Calculations on a free pair of neutral xenon and rhenium atoms (lowest potential curve found, separated-atom asymptote set to zero) with scalar-relativistic Hartree-Fock (remark: not checked against measurements) yield an interaction energy ΔE_int at 0.9 Å of 520.0 eV, an interaction energy ΔE_int at 1 Å of 336.5 eV and an interaction energy ΔE_int at 1.1 Å of 222.0 eV.
With B2GP-PLYP-D3(BJ)//ωB97X-D3(BJ), we obtain for cleavage of the SnFBr2–Br bond in gas-phase SnFBr3 (remark: not checked against measurements) a D_0 of 2.96 eV.
With r2SCAN, we obtain for transjordanite (dinickel phosphide) (r2SCAN-relaxed structure) an areal ballistic conductance for transport normal to the (0001) plane of 0.616 ×10¹⁵ S/m², an areal ballistic conductance for transport normal to the (10-10) plane of 0.624 ×10¹⁵ S/m², an areal ballistic conductance for transport normal to the (11-20) plane of 0.640 ×10¹⁵ S/m² and an areal ballistic conductance for transport normal to the (10-11) plane of 0.607 ×10¹⁵ S/m².
With rev-vdW-DF2 on r²SCAN+rVV10 geometries, we obtain for a single O2 molecule on a free-standing h-BN monolayer with a pore formed by removing one six-membered ring and passivating each of the 6 edge atoms with one H (in the van der Waals well) (remark: the molecule can also react with the sheet) a total magnetization of 2 μ_B.
With r2SCAN, we obtain for polar orthorhombic (Pca21) ZrO2 with Sc on 6.25% of the cation sites and compensating vacancies on 1.56% of the O sites (+1% biaxially strained (001) film, disorder represented by a single Zr30Sc2O63 SQS, concerted polarization flip along the tetragonal pathway) (remark: the same calculation in r2SCAN+rVV10 missed its lab check; real films switch at far lower fields) an ideal coercive field from the steepest point of the switching energy profile, forward of 8.4 MV/cm and an intrinsic switching field from the maximum slope of the energy path, backward of 7.6 MV/cm.
Calculations on polar orthorhombic (Pca21) ZrO2 with Ca on 3.12% of the cation sites and Ta on 6.25% of the cation sites (zero stress, one Zr29Ta2CaO64 SQS supercell, coherent switching path through the t-phase) with r²SCAN+rVV10 (remark: this method missed its lab check; real films switch at far lower fields) yield an ideal coercive field from the steepest point of the switching energy profile, forward of 11.1 MV/cm and an intrinsic switching field from the maximum slope of the energy path, backward of 10.5 MV/cm.
Calculations on a Ga atom (neighbours O at 1.84, 1.89, 1.96, 2.00 and 2.03 Å; nearest metal Ga at 3.07 Å; 2.43 Å from the defect) at interstitial H (charge +1; as a hydroxyl; nearest metals Ga at 2.3 Å, Ga at 2.4 Å, Ga at 2.5 Å, Ga at 2.8 Å and Ga at 3.4 Å) in non-crystalline In-Ga oxide of metal composition In:Ga = 1:5 with LAK ΔSCF on r²SCAN geometries (remark: not checked against measurements; a learned potential made the glass; includes a lasting rearrangement of the glass; without the cell's charged background, about 0.2 eV higher per unit of positive charge) yield a XPS chemical shift ΔEb of the Ga 2p level relative to its mean in the defect-free film of 0.19 eV.
Calculations on the reaction RuF* + H* → Ru* + HF* on Ru/Si-terminated CsCl-type RuSi(110) with RPBE//rev-vdW-DF2 (remark: the saddle is only one stage's, and another may be higher; DFT didn't follow the whole path; the top lies below the separated reactants or products) yield an Ea relative to separately adsorbed reactants of 0.79 eV.
Calculations on the elementary step BH3* → BH2* + H* on O-covered Mo(110) with 10.7 preadsorbed O atoms per nm² (1.12 nm² of surface per periodic cell) with rev-vdW-DF2 (remark: this method missed its lab check on clean surfaces' barriers; the layer has a lower arrangement that the search missed; the barrier may be far too high, as the path may not begin at the reactant's lowest pose; the layer rearranges into a higher form than its reference, and a lower one may exist; the barrier may be too low, as DFT didn't follow the whole path; any barrier to entering the layer is left out) yield an energy of the activated complex relative to the reactant in the gas phase of -1.28 eV.
With BEEF-vdW on rev-vdW-DF2 geometries, we obtain for an ordered monolayer of the alcohol C4H10O (R-OH → RO* + ½ H2, R = butyl) on clean Cu(111) single-crystal surface (4.55 × 10¹⁴ molecules/cm², 1 per cell) (remark: not checked against measurements) an energy change per molecule on reaction of the gas with the uncoated surface (negative if energy is released) of -0.15 eV and a work function of the unfunctionalized surface of 4.98 eV.
With ωB97M-V//ωB97X-D3(BJ), we obtain for the reaction BCl(NH3)⁺(g) → BCl(g) + NH3⁺(g) (remark: not checked against measurements) a fragmentation energy at 0 K of 3.69 eV.
With r²SCAN ΔSCF, we obtain for a Zn atom (neighbours O at 1.92, 1.99, 2.02 and 2.09 Å; nearest metal Ga at 2.84 Å) in low-density amorphous InGaZnO4 (5.53 g/cm³) (quenched sample no. 3, free of defects) (remark: not checked against measurements; a learned potential made the glass) a XPS chemical shift ΔEb of the Zn 2p level relative to its mean in the defect-free film of 0.04 eV.
Calculations on a free pair of neutral aluminum and iridium atoms (lowest state identified, atoms colliding head-on, vs. initial relative kinetic energy) with scalar-relativistic CCSD(T) (remark: not checked against measurements) yield a distance of closest approach at 300 eV of 0.793 Å.
Calculations on the gas-phase dipolar dissociation e⁻ + RuCl2(CO)3 → RuCl2(CO)2⁻ + CO⁺ + e⁻ with B2GP-PLYP-D3(BJ)//ωB97X-D3(BJ) (remark: not checked against measurements) yield a thermochemical threshold at 0 K of 12.15 eV.
With transition-state theory on optB88-vdW//r²SCAN+rVV10, we obtain for butyl(dimethylamino)dimethylsilane adsorbed on TiN (100), bare (cell footprint 1.16 nm²) (remark: not checked against measurements; crowded by its periodic images) an Arrhenius activation energy of molecular desorption at 250 °C of 1.43 eV, a 150 °C rate constant for desorption as the intact molecule, as log10(k/s⁻¹) of 3.5, a 250 °C rate constant for desorption as the intact molecule, as log10(k/s⁻¹) of 6.7, a 350 °C rate constant for desorption as the intact molecule, as log10(k/s⁻¹) of 8.9 and a 450 °C rate constant for desorption as the intact molecule, as log10(k/s⁻¹) of 10.5.
Calculations on solid C12H27S3Sb (SMILES CC(C)(C)[S][Sb]([S]C(C)(C)C)[S]C(C)(C)C) (molecular crystal, space group P63, 2 formula units per primitive cell, an ordered model of a disordered crystal) with r²SCAN-D4//rev-vdW-DF2 (remark: the same calculation in rev-vdW-DF2 missed its lab check on differences between like compounds) yield a static sublimation energy without vibrational contributions of 110.3 kJ mol⁻¹, a ΔH_subl at 298 K (est., static energy less 2RT) of 105.4 kJ mol⁻¹ and a D4 contribution to ΔE_sub (static) of 73.1 kJ mol⁻¹.
With r²SCAN + dilute-defect thermodynamics with r²SCAN vibrations, we obtain for a silicon-on-titanium antisite in orthorhombic titanium monosilicide (space group Pnma, #62) (remark: not checked against measurements; uses lower magnetic states in which it wasn't relaxed) a log10 of the equilibrium defect site fraction (per lattice site) at 400 °C, on-stoichiometry of -25.2, a log10 of the equilibrium defect concentration per lattice site at 400 °C with 0.2 at.% excess Si of -2.7 and a log10 of the equilibrium defect concentration per lattice site at 400 °C with 0.2 at.% excess Ti of -46.1.
With r²SCAN on r²SCAN+rVV10 geometries, we obtain for one Xe atom in organosilicate glass (SiCOH) with CH3/Si = 2/3 (Si27C18O45H54 model) (at the minimum-energy site of one simulation cell, centre 2.93 Å from the closest atom of the guest-free glass, closest contact Xe···H = 3.29 Å) (remark: not checked against measurements; the glass is a bond-switching model) a ΔE_sol (free gas → dissolved state, negative if exothermic) of 0.10 eV.
With ωB97M-V//ωB97X-D3(BJ), we obtain for gaseous AlH(OH2) (name: aquahydridoaluminium) (remark: not checked against measurements) a vertical detachment energy of the anion (weakly bound fragments) of 0.45 eV.
Calculations on interstitial oxygen in zinc-blende gallium antimonide (atoms exchanged with reservoirs of the pure elements) with rev-vdW-DF2 with HSE06 band edges (remark: an unsure finite-size correction; a lower state may be missing; not checked against measurements) yield a defect formation energy with EF halfway between the VBM and CBM of -1.23 eV and a lowest-formation-energy charge state at midgap of 0.00 e.
With DD-PBE0, we obtain for interstitial H in amorphous In-Zn oxide (In:Zn = 1:2) (remark: a learned potential made the glass; not checked against measurements; some of its traps are shallow in r2SCAN, and may ionise in a larger cell) a standard deviation across samples of the thermodynamic (+1/-1) transition level, each charge state at its most stable site of 0.10 eV.
Calculations on t-phase ZrO2 (P42/nmc) with 6.25% Lu (cation-site basis) and 1.56% compensating O vacancies (O-site basis) (in-plane cell vectors of the polar phase's (001) plane scaled by -2% biaxial strain, own orientation of lowest energy, one special quasi-random Zr30Lu2O63 cell) with r²SCAN+rVV10 yield a mass density ρ of 6.449 g/cc and an effective frequency of the polar phonons of 252 cm-1.
Calculations on the gas-phase dissociation SH(OiPr) → S(OiPr) + H with ωB97M-V//ωB97X-D3(BJ) (remark: not checked against measurements) yield a D_0 of 3.21 eV.
Calculations on heavily silicon-doped InAs (F-43m, 1.1×10²¹ dopant atoms/cm³ on 6.25% of the indium sites) (periodic dopant array, charge state q = 0, cell fixed to the undoped r2SCAN+rVV10 lattice, no SOC) with LAK on r²SCAN geometries (remark: the same calculation in HSE06 missed its lab check; the sampled k-points may miss some valleys) yield an optical bandgap increase of the undoped host with as many excess electrons in a homogeneous neutralizing background of 1.411 eV, a m*_opt (undoped host + jellium, same electron concentration) of 0.270 m₀ and a Drude plasma frequency of the pristine host with the same electron concentration and a uniform compensating background of 2.38 eV.